DFT results

* La3RhPt2In3 in P-62m, (10-10) surface, thickness t = 13.3 Å: DFT-PBEsol surface energy γ 1.2 J m⁻²